Calculated properties

r2SCAN predicts that Zn2Pt19Ag15 (P1) (near configuration) has a closest separation of the Zn atom pair of 2.740 Å.